DFT results

PBEsol on HSE06 geometries gives an iron-for-boron substitution (FeB) in cubic boron nitride (charge -1, spin 2, about D2d symmetry, nucleus: B with 4 N at 1.50 to 1.59 Å, 2.6 Å from the atom with the most spin, mean of 8 alike) (remark: not a gapped ground state in this method) an isotropic hyperfine parameter a for ¹¹B of 1.49 MHz, a dipolar hyperfine coupling T of ¹¹B (A∥ = a$_{iso}$ + 2T) of 1.19 MHz, a ¹¹B quadrupolar coupling constant C$_{Q}$ of -0.55 MHz and a N↑ − N↓ in the atom's Voronoi cell of 0.017 electrons.